First-principles data

missing oxygen atom near the interface of o-Hf₀.₅Zr₀.₅O₂(100) on a-SiO₂, 5.0 Å into the amorphous SiO2 from interface 1, total charge 0, reaction: Si-Si + H2O → Si-OH + H-Si | HSE06 hybrid DFT (remark: one path at one site in one model; may include a change elsewhere in the stack; not checked against measurements) | relative energy of the transition state (zero: separated neutral site and H₂O gas molecule) 1.18 eV
regular Hf-O bond near the interface of HfO2/nitrided SiO2 on Si(001), 1.1 Å into the amorphous SiO2 from interface 2, the first interface of SiO2 with HfO2, total charge 0, reaction: Hf-O + H2O → Hf-OH + H-O | HISS (remark: one path at one site in one model; no saddle lies above both ends; not checked against measurements) | relative energy of the transition state (zero: separated neutral site and H₂O gas molecule) 1.97 eV
oxygen vacancy near the a-SiO₂/a-InGaZnO₄ interface (model 2), 1.8 Å into the amorphous SiO2 from interface 1, total charge 0, reaction: Si-Si + H2O → Si-OH + H-Si | r2SCAN+rVV10 (remark: one path at one site in one model; the bonds that change differ from those named; may include a change elsewhere in the stack; more than one step, with one saddle converged; not checked against measurements) | relative energy of the transition state (zero: separated neutral site and H₂O gas molecule) -0.34 eV